r²SCAN run on Cs₂PbBrCl₂I (space group Imm2) finished: cell volume per atom = 44.3 Å3/atom
rVV10 run on InGa₇Se₆S₂ (space group P3m1), at a pressure of 1.5 GPa finished: cell volume per atom = 24.3 Å3/atom
r2SCAN+rVV10 run on HgMg₄SSe₄ (space group R3m) finished: cell volume per atom = 25.9 Å3/atom
PBEsol run on CdGa2O4 (space group P-42m), +2.4% biaxial strain in the (001) plane finished: cell volume per atom = 14.3 Å3/atom
HISS run on Sr2PbSiCl2 (space group C2/c) finished: cell volume per atom = 31.5 Å3/atom
HSE06 run on FrNa₂TaO₄ (space group I4̄2m) finished: cell volume per atom = 18.8 Å3/atom
HSE06+D3 run on LaHF₂ (space group R3m) finished: cell volume per atom = 13.0 Å3/atom
LDA run on V₃CN₂ (space group Amm2) finished: cell volume per atom = 9.1 Å3/atom
SOGGA run on LaFe₂In₂B (space group P4/mmm) finished: cell volume per atom = 16.6 Å3/atom
r2SCAN+rVV10 run on RuNO₂F₆ (space group Cmmm) finished: cell volume per atom = 12.4 Å3/atom
PBEsol run on ordered In₀.₂Al₀.₈P (space group R3m), at a pressure of 1.5 GPa finished: cell volume per atom = 21.0 Å3/atom
optB88-vdW run on Mg₅Co (space group P4/mmm) finished: cell volume per atom = 19.3 Å3/atom